We ran r2SCAN meta-GGA on orthorhombic Hf4CO in #25 and found that its D(E) averaged from about 0.4 eV below to about 0.4 eV above EF is 0.405 states/eV per atom and its energy per atom referenced to the I41md atomic arrangement is 9.933 meV per atom.
We ran DFT (PBEsol) on ScTiRu6B in I-4m2 and found that its D(E) averaged from about 0.4 eV below to about 0.4 eV above EF is 1.199 states/eV per atom.